half-Heusler ZrNiBi, Sn in dilute solid solution by r²SCAN (remark: it replaces Bi) -> E_sol at the solubility limit -0.43 eV, relaxation volume ΔV_rel -4.2 Å³ per solute atom